DFT results

When Al/1T-HfS$_{2}$ monolayer with one upper-face S monovacancy (one Al atom, no substrate) (where it lands from above, in a periodic sheet of 47 atoms) is calculated with HSE06+rVV10 on r2SCAN+rVV10 geometries, the absolute HOMO level on the vacuum scale, atom side is -5.05 eV and the LUMO energy relative to the vacuum level on the atom's side is -4.76 eV. We ran HSE06+rVV10 on r2SCAN+rVV10 geometries on Cr/1T-PtSe$_{2}$ monolayer with one upper-face Se monovacancy (one Cr atom, no substrate) (where it lands from above, in a periodic sheet of 47 atoms) and found that its absolute HOMO level on the vacuum scale, atom side is -5.52 eV and its LUMO energy relative to the vacuum level on the atom's side is -5.07 eV.